{"compound": "trigonal Ca2MgTe3", "space_group": "P-3m1", "method": "PBEsol", "E_form [eV per atom]": -1.36}
{"compound": "cubic NaCaP", "space_group": "F-43m", "method": "r²SCAN", "average high-frequency dielectric constant": 5.361, "long-wavelength index of refraction (isotropic average)": 2.315, "birefringence Δn (n_e − n_o)": 0.000}